First-principles data

r2SCAN gives an O atom (bonded to 3 Ga; 3.80 Å from the defect) at an O vacancy (charge +2; the missing O was bonded to 4 Ga; nearest metals Ga at 2.0 Å, Ga at 2.1 Å, Ga at 2.5 Å, Ga at 2.7 Å and Ga at 3.1 Å) in amorphous Ga2O3 (remark: such values missed their lab check; a learned potential made the glass) a ¹⁷O QCC (C_Q) of 6.68 MHz and an asymmetry parameter η of the electric field gradient tensor of 0.44.
HSE06 on r2SCAN geometries gives an O atom (bonded to 2 In and 1 Ga at 1.84 to 2.12 Å) in amorphous indium gallium oxide with an atomic In:Ga ratio of 1:1 (pristine structure from quench run 8) (remark: such values missed their lab check; a learned potential made the glass) a ¹⁷O QCC (C_Q) of 3.91 MHz.